clinopyroxene-type LiVO3 | r²SCAN | degree of elongation of the equilibrium particle shape: 1.39 | particle flatness (Wulff model): 1.09 | relative area of the most exposed facet family in the Wulff construction: 68 % | weighted surface energy γ̄ (Wulff shape): 0.41 J m-2 | formation energy at a particle size of 5 nm: -2.485 eV/atom | equilibrium crystal shape (ECS) sphericity Ψ: 0.849
Sc5Se7 in #12 | r²SCAN | degree of elongation of the equilibrium particle shape: 1.01 | particle flatness (Wulff model): 1.322 | relative area of the most exposed facet family in the Wulff construction: 51 % | weighted surface energy γ̄ (Wulff shape): 0.49 J m-2 | formation energy at a particle size of 5 nm: -1.804 eV/atom | equilibrium crystal shape (ECS) sphericity Ψ: 0.85
Sc5Ge2 in #15 | r²SCAN | degree of elongation of the equilibrium particle shape: 1.04 | particle flatness (Wulff model): 1.04 | relative area of the most exposed facet family in the Wulff construction: 20 % | weighted surface energy γ̄ (Wulff shape): 1.324 J m-2 | formation energy at a particle size of 5 nm: -0.418 eV/atom | equilibrium crystal shape (ECS) sphericity Ψ: 0.96
Sc4CoAs in Pnma | r²SCAN | degree of elongation of the equilibrium particle shape: 1.04 | particle flatness (Wulff model): 1.026 | relative area of the most exposed facet family in the Wulff construction: 23 % | weighted surface energy γ̄ (Wulff shape): 1.26 J m-2 | formation energy at a particle size of 5 nm: -0.430 eV/atom | equilibrium crystal shape (ECS) sphericity Ψ: 0.96
ZrGe2 in #63 | r²SCAN | degree of elongation of the equilibrium particle shape: 1.04 | particle flatness (Wulff model): 1.184 | relative area of the most exposed facet family in the Wulff construction: 29 % | weighted surface energy γ̄ (Wulff shape): 1.25 J m-2 | formation energy at a particle size of 5 nm: -0.443 eV/atom | equilibrium crystal shape (ECS) sphericity Ψ: 0.94
CaCoC2 in #38 | r²SCAN | degree of elongation of the equilibrium particle shape: 1.19 | particle flatness (Wulff model): 1.05 | relative area of the most exposed facet family in the Wulff construction: 39 % | weighted surface energy γ̄ (Wulff shape): 1.31 J m-2 | formation energy at a particle size of 5 nm: 0.015 eV/atom | equilibrium crystal shape (ECS) sphericity Ψ: 0.93
wakefieldite (YVO4) | r²SCAN | degree of elongation of the equilibrium particle shape: 1.72 | particle flatness (Wulff model): 1 | relative area of the most exposed facet family in the Wulff construction: 65 % | weighted surface energy γ̄ (Wulff shape): 0.79 J m-2 | formation energy at a particle size of 5 nm: -3.201 eV/atom | equilibrium crystal shape (ECS) sphericity Ψ: 0.84
Cu2TiTe3 in C2/m | r2SCAN+rVV10 | degree of elongation of the equilibrium particle shape: 1.12 | particle flatness (Wulff model): 1.87 | relative area of the most exposed facet family in the Wulff construction: 43 % | weighted surface energy γ̄ (Wulff shape): 0.453 J m-2 | formation energy at a particle size of 5 nm: -0.390 eV/atom | equilibrium crystal shape (ECS) sphericity Ψ: 0.83